Crystal; Space group; Theory; Result
Ba2AgAu4As3 (barium silver gold arsenide); P-4m2; mBEEF; density of states within about 0.2 eV of the Fermi level 0.308 states/eV per atom
Zr2NiGe (zirconium nickel germanide); P21/m; N12; volume 17 Å³/atom